{"formula": "amorphous Si3N4 with 4.3 F and 4.3 NH per nm²", "case": "etch step (*N)2SiF2 + Cl(g) → (*N)SiClF2 + *N• (Cl• breaking the Si-N back bond, from the Si side; once the site has reacted with 1 HF), at a site where one Si atom starts bonded to F at 1.58, F at 1.58, N at 1.73, N at 1.74 Å, 1.16 nm² cell", "xc": "rev-vdW-DF2//r²SCAN+rVV10", "remark": "not checked against measurements; its edge-sharing tetrahedra may be unusually reactive; one patch of a glass that a learned potential made; one site of one small amorphous model; the product is barely a minimum; the surface is metastable, as it has a lower form; without the halogen atom's spin-orbit coupling", "reaction energy from the separated reactants to the product [eV]": -0.10}